DFT results

| Compound | Space group | System | Theory | Remark | Isotropic hyperfine coupling constant of ¹⁷⁷Hf [MHz] | Axial part (A∥ − A_iso)/2 of the ¹⁷⁷Hf hyperfine tensor [MHz] |
|---|---|---|---|---|---|---|
| monoclinic HfO2 | P21/c | Tc incorporated on the Hf sublattice, charge 0, spin 3/2, about C1 symmetry, nucleus: Hf with 7 O at 2.05 to 2.27 Å, 3.35 Å from the atom with the most spin | DD-PBE0 on HSE06 geometries | hardly checked against measurements for such a metal; the isotropic part lacks core polarization | 6.65 | 0.36 |